Computed values

Formula, Case, Functional, Remark, Transition level above valence band of amorphous In2O3 (+2/0) [eV], Transition level above valence band of amorphous In2O3 (+1/0) [eV]
O interstitial near the amorphous HfO₂/amorphous In₂O₃ interface, "inside the amorphous HfO₂ film, 0.3 Å off interface 2, +2 state bonded to 1 hafnium and 2 oxygen, -2 state bonded to 3 hafnium", TASK, one site in one model; one charge is only metastable; the glass itself may hold the carrier; the same calculation in HSE06 missed its lab check, -0.08, -0.19